{"formula": "As DB with one Al, one Ga and one In back bond near the Al2O3/As-terminated In0.5Ga0.5As(001) interface", "case": "1.0 Å into the In0.5Ga0.5As from interface 2, the lower As-terminated (001) face of In0.5Ga0.5As against Al2O3, total charge +1, reaction: As-H + H in a bond of the channel → bare As + H2", "xc": "HSE", "remark": "one path at one site in one model; the bonds that change differ from those named; not checked against measurements", "reaction energy ΔE_r (E_FS − E_IS) [eV]": 1.33}
{"formula": "bare Cu(111)", "case": "RuO4 adsorbed on a full inhibitor layer of acetic acid (bound by AcOH → C2H3O2* + ½ H2; 6.7 per nm²), 1.48 nm² cell", "xc": "transition-state theory on r²SCAN+rVV10", "remark": "not checked against measurements; the adsorbed precursor is ionized, so this holds only at about one per cell; with estimated vibrations", "Arrhenius E_a for molecular desorption at 250 °C [eV]": 0.79, "log10 of the pre-exponential factor for molecular desorption in s⁻¹ at 250 °C": 15.4, "base-10 logarithm of the rate constant for desorption of the intact molecule in s⁻¹ at 150 °C": 5.9, "base-10 logarithm of the rate constant for desorption of the intact molecule in s⁻¹ at 250 °C": 7.8, "base-10 logarithm of the rate constant for desorption of the intact molecule in s⁻¹ at 350 °C": 9.0}
{"formula": "unsupported 6-cation-layer (001) slab cleaved from ferroelectric o-Hf0.5Zr0.5O2 (Pca21)", "case": "polar axis ∥ c, alternating Hf/Zr planes, 4 H2O added per face per 26 Å², +/− faces from as-cut P", "xc": "r²SCAN+rVV10", "remark": "not checked against measurements", "energy of the parent bulk crystal relative to the bulk monoclinic (P21/c) phase [meV per cation]": 39.3}
{"formula": "4H-SiC", "case": "silicon–vacancy complex (Si_{C}–Va_{C}), 4H polytype, charge +2, on the C site with 4 Si at 1.89 Å, atom: C with 4 Si at 1.81 to 1.94 Å, 3.1 Å from the defect", "xc": "HSE06 ΔSCF on r²SCAN geometries", "remark": "such values missed their lab check", "C 1s binding energy shift with respect to the corresponding site in the pristine bulk [eV]": 1.10, "C 1s core-level shift with respect to the site-averaged pristine bulk value [eV]": 1.08}
{"formula": "model SiOCH: methylated a-SiO2, 2.8 Si-CH3 nm⁻², 1.4 OH nm⁻²", "case": "reaction aniline → NHPh* + H* (by N-H scission, opening one of the surface's Si-O bonds), slab cell with a surface area of 1.45 nm²", "xc": "rev-vdW-DF2//r²SCAN+rVV10", "remark": "r2SCAN+rVV10 missed its lab check on barriers; one patch of a glass that a learned potential made; the slab may have a lower form", "energy barrier with respect to the adsorbed state [eV]": 1.56, "apparent barrier (transition state vs. separated reactants) [eV]": 0.65}
{"formula": "Ti-doped InGaZnO4 (R3m, 11.1% of Ga sites substituted, 1.4×10²¹ cm⁻³)", "case": "crystal with Ga and Zn in separate layers, periodic array of neutral dopants, at the undoped r2SCAN lattice, site symmetry m", "xc": "r²SCAN", "remark": "not checked against measurements; the cell's shape limits the site symmetry", "avg. NN bond length at the Ti atom [Å]": 1.905, "smallest interatomic separation between Ti and its nearest neighbors (NN) [Å]": 1.865, "longest bond length around Ti [Å]": 1.974, "Ti off-centering distance [Å]": 0.00, "mean bond distance between the atom to be replaced and its first neighbours in the perfect host crystal [Å]": 1.932}
{"formula": "gas-phase ion-pair formation e⁻ + SiH2(NMe2)2 → SiH2(NMe2)⁺ + NMe2⁻ + e⁻", "xc": "CCSD(T)//ωB97X-D3(BJ)", "remark": "not checked against measurements", "thermodynamic threshold energy at 0 K [eV]": 9.73}
{"formula": "Al3Sc", "sg": "Pm-3m", "case": "cleavage along the (110) plane, L12 structure, cut between atomic planes 1.44 Å apart, with Al and Sc outermost on one side and Al on the other", "xc": "r²SCAN", "cohesive stress at a rigid separation of 1.4 Å [GPa]": 11.6, "cohesive stress at a rigid separation of 1.9 Å [GPa]": 7.12, "cohesive stress at a rigid separation of 2.6 Å [GPa]": 3.49, "cohesive stress at a rigid separation of 3.6 Å [GPa]": 1.18}
{"formula": "amorphous indium-gallium oxide (1:1 In:Ga)", "case": "In atom (bonded to 5 O; 2.97 Å from the defect) at interstitial H (charge -1; as H on metal; nearest metals In at 1.8 Å, Ga at 2.3 Å, Ga at 2.9 Å, In at 3.0 Å and Ga at 3.2 Å)", "xc": "HSE06 on r²SCAN geometries", "remark": "such values missed their lab check, which had only other elements; a learned potential made the glass; usually not the lowest form at this charge", "quadrupole coupling constant C_Q of ¹¹⁵In [MHz]": -230}
{"formula": "clean Si(001)-2×1", "case": "band of the symmetric Si-H stretch of SiH2 bonded to two Ge (one mode per cell) at the reacting site after the step SiH2(g) → SiH2* (at the two atoms of one dimer (bare Ge and bare Ge)), 2.4 nm² cell", "xc": "GGA-PBEsol", "remark": "the product may have lower forms", "average bond length for the stretching mode [Å]": 1.498}
{"formula": "amorphous InGaZnO4 with a low mass density of 5.53 g cm⁻³", "case": "Ga atom (bonded to 4 O at 1.82 to 1.88 Å), non-defective cell, melt-quench realization 3", "xc": "r²SCAN with semicore states", "remark": "such values missed their lab check; a learned potential made the glass", "⁷¹Ga quadrupole coupling constant (C_Q) [MHz]": -12.4}
{"formula": "transition state of the gas-phase reaction MoH2Cp2 + Si(O)(OSiH3)2 → MoH(OSiH(OSiH3)2)Cp2", "case": "singlet path; second reactant: a molecular model of a silanone, which is an Si=O; surface modeled: silica", "xc": "ωB97X-D3(BJ)", "Mo-H distance (breaking bond) [Å]": 2.28, "Mayer bond index of the breaking Mo···H bond": 0.23, "forming Mo–O bond length [Å]": 2.75, "forming-bond Mo-O Mayer BO": 0.23, "forming Si–H bond length [Å]": 1.52, "forming-bond Si-H Mayer BO": 0.73}